Simulation summary

Within r2SCAN+rVV10, Bi6Y5Zr [C2/m, #12] is found to have an interband ε2 at 0.5 eV of 6.9, an interband ε2 at 0.75 eV of 8.5, an interband ε2 at 1 eV of 9.4, an interband ε2 at 1.25 eV of 9.9, an interband ε2 at 1.5 eV of 12 and an interband ε2 at 2 eV of 15.

Within DFT (r2SCAN), Ho2Ni3Si5 [Ibam, #72] is found to have an interband ε2 at 0.5 eV of 62, an interband ε2 at 0.75 eV of 44, an interband ε2 at 1 eV of 37, an interband ε2 at 1.25 eV of 28, an interband ε2 at 1.5 eV of 21 and an interband ε2 at 2 eV of 18.

Ag2Mg8Pd [C2/m, #12] was studied in DFT (r2SCAN), where its interband ε2 at 0.5 eV equals 119, its interband ε2 at 0.75 eV equals 47, its interband ε2 at 1 eV equals 24, its interband ε2 at 1.25 eV equals 17, its interband ε2 at 1.5 eV equals 17 and its interband ε2 at 2 eV equals 19.

Within DFT (r2SCAN), antiperovskite CCo3Mg [Pm-3m, #221] is found to have an interband ε2 at 0.5 eV of 22, an interband ε2 at 0.75 eV of 36, an interband ε2 at 1 eV of 41, an interband ε2 at 1.25 eV of 41, an interband ε2 at 1.5 eV of 29 and an interband ε2 at 2 eV of 20.

Within DFT (r2SCAN), Au6Ba2Sn3 [P-62m, #189] is found to have an interband ε2 at 3 eV of 10 and an interband ε2 at 5 eV of 5.4.

Hf2MnFe [P4/mmm] was studied in DFT (r2SCAN), where its interband ε2 at 3 eV equals 14 and its interband ε2 at 5 eV equals 11.

Within DFT (r2SCAN), Cu2Ga3Mg2 [C2/m, #12] is found to have an interband ε2 at 0.5 eV of 47, an interband ε2 at 0.75 eV of 57, an interband ε2 at 1 eV of 44, an interband ε2 at 1.25 eV of 33, an interband ε2 at 1.5 eV of 27 and an interband ε2 at 2 eV of 27.

Ga4Ru5Zr [P4/mmm, #123] was studied in DFT (r2SCAN), where its interband ε2 at 0.5 eV equals 58, its interband ε2 at 0.75 eV equals 25, its interband ε2 at 1 eV equals 12, its interband ε2 at 1.25 eV equals 8.7, its interband ε2 at 1.5 eV equals 8.1 and its interband ε2 at 2 eV equals 14.

Au4Sn [C2/m, #12] was studied in DFT (r2SCAN), where its interband ε2 at 3 eV equals 8.4 and its interband ε2 at 5 eV equals 5.1.

Within DFT (r2SCAN), La2Rh3RuSi4 [P-4m2, #115] is found to have an interband ε2 at 3 eV of 11 and an interband ε2 at 5 eV of 9.2.

Within DFT (r2SCAN), In4La [Imma, #74] is found to have an interband ε2 at 0.5 eV of 125, an interband ε2 at 0.75 eV of 83, an interband ε2 at 1 eV of 69, an interband ε2 at 1.25 eV of 52, an interband ε2 at 1.5 eV of 39 and an interband ε2 at 2 eV of 23.

BaCaPtSr2 [P4/mmm, #123] was studied in DFT (r2SCAN), where its interband ε2 at 3 eV equals 4.3 and its interband ε2 at 5 eV equals 2.4.

ErCd2 [P6/mmm] was studied in DFT (r2SCAN), where its interband ε2 at 3 eV equals 12 and its interband ε2 at 5 eV equals 6.3.

Within DFT (r2SCAN), As2Co2Cs [I4/mmm, #139] is found to have an interband ε2 at 0.5 eV of 9.8, an interband ε2 at 0.75 eV of 9.2, an interband ε2 at 1 eV of 8.5, an interband ε2 at 1.25 eV of 8.1, an interband ε2 at 1.5 eV of 14 and an interband ε2 at 2 eV of 13.

Within DFT (r2SCAN), AgAl2Ga6 [P-6m2, #187] is found to have an interband ε2 at 3 eV of 4.0 and an interband ε2 at 5 eV of 1.1.

Within DFT (r2SCAN), InPd3Ti [C2/c, #15] is found to have an interband ε2 at 0.5 eV of 71, an interband ε2 at 0.75 eV of 55, an interband ε2 at 1 eV of 34, an interband ε2 at 1.25 eV of 29, an interband ε2 at 1.5 eV of 28 and an interband ε2 at 2 eV of 22.

Within DFT (r2SCAN), GaRh2SnSr [P4/nmm, #129] is found to have an interband ε2 at 3 eV of 8.2 and an interband ε2 at 5 eV of 4.2.

FeInO [P4/mmm] was studied in r2SCAN+rVV10, where its interband ε2 at 3 eV equals 6.4 and its interband ε2 at 5 eV equals 3.3.

Cu4In [I4/m] was studied in DFT (r2SCAN), where its interband ε2 at 3 eV equals 11 and its interband ε2 at 5 eV equals 6.1.

Y6SnAs2Te3 [C2/m] was studied in r2SCAN+rVV10, where its interband ε2 at 3 eV equals 7.8 and its interband ε2 at 5 eV equals 9.7.

Within DFT (r2SCAN), Ni4RhSi3Y2 [P-4m2, #115] is found to have an interband ε2 at 0.5 eV of 79, an interband ε2 at 0.75 eV of 36, an interband ε2 at 1 eV of 31, an interband ε2 at 1.25 eV of 23, an interband ε2 at 1.5 eV of 20 and an interband ε2 at 2 eV of 17.

Al2CaGe2 [P-3m1, #164] was studied in DFT (r2SCAN), where its interband ε2 at 3 eV equals 31 and its interband ε2 at 5 eV equals 12.

AsNiRu [F-43m, #216] was studied in DFT (r2SCAN), where its interband ε2 at 3 eV equals 10 and its interband ε2 at 5 eV equals 8.1.

Within DFT (r2SCAN), Cd2Dy [P6/mmm, #191] is found to have an interband ε2 at 0.5 eV of 19, an interband ε2 at 0.75 eV of 18, an interband ε2 at 1 eV of 20, an interband ε2 at 1.25 eV of 19, an interband ε2 at 1.5 eV of 21 and an interband ε2 at 2 eV of 11.